Simulation summary

Within PET-OMAD-S (machine-learned potential), InSb (space group P4/mmm) (remark: doubtful: the cell and its end members may not have kept one structure) is found to have an alloy formation energy referenced to the I4/mmm phases of indium and antimony of -34.66 meV/atom.
Within DFT (PBE), cubic indium antimonide (InSb₇) (space group Im3̄m) (remark: doubtful: the cell and its end members may not have kept one structure) is found to have an alloy formation energy referenced to the I4/mmm phases of indium and antimony of -5.345 meV/atom.
Within PET-OMAD-S (machine-learned potential), In5Sb3 (space group I4/mmm) (remark: doubtful: the cell and its end members may not have kept one structure) is found to have an alloy formation energy referenced to the I4/mmm phases of indium and antimony of -37.68 meV/atom.